Simulation summary

compound  symmetry  case  functional  remark  result
FeAg2GeSe4  Pm, monoclinic  -  r2SCAN+rVV10  -  highest spin magnetic moment among all atomic sites 3.378 μB
In2TiF6  C2/m  S substituting for F (site 1 of 2), 1 in 18  PBEsol  -  highest spin magnetic moment among all atomic sites 0.134 μB
MnCaSrO4  I4mm, tetragonal  -  r2SCAN  -  highest spin magnetic moment among all atomic sites 2.523 μB
ZnMoF6  C2/m  -  r2SCAN+rVV10  -  highest spin magnetic moment among all atomic sites 1.255 μB
Gd2CuS2Te2O14  P-1  -  PBEsol  -  highest spin magnetic moment among all atomic sites 6.871 μB
ReK3H6 (110)  Fm-3m, cubic  film 9.0 angstroms in thickness  LDA  -  highest spin magnetic moment among all atomic sites 0.423 μB
Ag3NO3Se  R3c, rhombohedral  Sn_{Se} center, 1/4 substitution  r2SCAN  -  highest spin magnetic moment among all atomic sites 0.262 μB
CuCl4  C2/m, monoclinic  -  rev-vdW-DF2  -  highest spin magnetic moment among all atomic sites 0.470 μB; median of the energy distribution of optical transitions 6.691 eV
LaFeF6  Fm-3m  (001) surface, 4.3 Å film  HSE06  -  highest spin magnetic moment among all atomic sites 4.146 μB
zinc silicate-II  -  Ru_{Zn} center, 1/16 substitution  r2SCAN  doubtful: two programs disagree under PBEsol  highest spin magnetic moment among all atomic sites 1.369 μB
rutile germanium dioxide  -  Mo_{Ge} center, 1/16 substitution  r2SCAN  doubtful: differences from other cells or methods may come from unequal k-meshes, smearings or other settings  highest spin magnetic moment among all atomic sites 1.217 μB
V2Ga2O7  C2/m, monoclinic  -  HSE06  -  highest spin magnetic moment among all atomic sites 0.872 μB